## MgZn5O6 (P-3m1)
DFT (LDA) results
theoretical energy gap: 1.3 eV